First-principles data

With DFT-r2SCAN, we obtain for monoclinic Ba$_2$ZnGa$_2$ [C2/m] an ε$_2$^inter(3 eV) of 14 and an ε$_2$^inter(5 eV) of 4.3.